gaseous RuCpMe(CO)2, name: dicarbonyl(cyclopentadienyl)(methyl)ruthenium; binary-encounter-Bethe (BEB) theory on Hartree-Fock orbitals with an ωB97M-V threshold (remark: not checked against measurements; Hartree-Fock's electronic state may differ from DFT's); electron-impact TICS at 10 eV 0.421 Å²; electron-impact TICS at 12 eV 1.34 Å²; electron-impact TICS at 15 eV 3.19 Å²; electron-impact TICS at 20 eV 7.47 Å²; electron-impact TICS at 30 eV 14.7 Å²; electron-impact TICS at 50 eV 21.2 Å²
amorphous Ga-Zn mixed oxide with a molar Ga-to-Zn ratio of 2:1, O atom (bonded to 2 Ga and 1 Zn; 3.89 Å from the defect) at interstitial H (charge -1; as a hydroxyl; nearest metals Zn at 2.6 Å, Zn at 2.6 Å, Zn at 2.6 Å, Zn at 2.7 Å and Zn at 2.7 Å); r²SCAN (remark: not checked against measurements; a learned potential made the glass; metals trap two of the electrons, and in HSE06 such forms are almost never as stable as charge +1; includes a lasting rearrangement of the glass; without the cell's charged background, about 0.2 eV higher per unit of positive charge; with the core hole its sign may differ); initial-state O 1s core-level binding energy shift relative to the O average in the defect-free film -0.46 eV; O 1s binding energy shift in the initial-state approximation, relative to the same atom without the defect 0.09 eV
Ga dangling bond back-bonded to three As atoms near the HfO2/GaAs(110) interface, 1.0 Å into the GaAs from interface 1, the upper (110) face of GaAs against HfO2, total charge 0, reaction: Ga• + H2 → Ga-H + H; LC-ωPBE + transition-state theory with a kT/h prefactor (remark: one path at one site in one model; the H2 is bound to the site; the released atom ends up bonded, not free; an end point may not be fully relaxed; not checked against measurements); log10(kf/s⁻¹) with zero-point energy correction at 125 °C 4.8; log10(kf/s⁻¹) with zero-point energy correction at 400 °C 8.4
short-circuited metal-ferroelectric-metal capacitor of P4mm PbTiO3(001) with RuO2-terminated SrRuO3(001) as the metal, 17 cation planes thick, ending in PbO, cubic perovskite SrRuO3 strained to fit the film, abrupt single-domain model, with Sr in place of all the outermost cations at its top interface; LDA on r2SCAN+rVV10 geometries (remark: not checked against measurements; carriers spilled into the film in r2SCAN+rVV10, so barriers and fields reflect a pinned band edge, not the interface; sensitive to spin; a band edge is near the Fermi level in r2SCAN+rVV10, so carriers may spill into the film; such voltages were far off in lab checks, mostly with the wrong sign); built-in potential Vbi (n-type Schottky barrier at the top electrode minus that at the bottom, at D = 0) 0.07 V
a-In–Ga–Zn–O with cation ratio In:Ga:Zn = 3:1:1, O atom (neighbours In at 2.10 Å (which has 5 O), In at 2.12 Å (6 O), In at 2.12 Å (5 O); 2.23 Å from the defect) at an O vacancy (charge +2; the missing O was bonded to 3 In; nearest metals In at 2.2 Å, In at 2.2 Å, In at 2.7 Å, In at 3.4 Å and In at 3.6 Å); LAK with a full core hole on r2SCAN geometries (remark: such values missed their lab check; a learned potential made the glass; includes a lasting rearrangement of the glass); O K-edge absorption onset shift relative to the same atom without the defect 0.14 eV; defect-induced shift of the same atom's O K-edge absorption centroid -0.32 eV
phosphorus-substituted Al0.75Sc0.25N in the wurtzite structure at an anion-site concentration of 8.33%, relaxed lattice parameters and positions (zero stress), one Al36Sc12P4N44 SQS, no configurational averaging; r²SCAN; vL along c at constant D 9.31 km s⁻¹
gaseous SeF4, name: selenium tetrafluoride; B2GP-PLYP-D3(BJ)//ωB97X-D3(BJ) (remark: not checked against measurements); IP_vert 13.23 eV; ionization energy (adiabatic) 12.46 eV; EA_v 0.46 eV; anion vertical detachment energy 4.41 eV
gaseous Ir(allyl), name: (allyl)iridium; r2SCAN-D4//ωB97X-D3(BJ) (remark: not checked against measurements); IP_vert 7.02 eV; ionization energy (adiabatic) 7.00 eV; EA_v 0.79 eV; electron affinity (adiabatic) 0.85 eV; anion vertical detachment energy 0.84 eV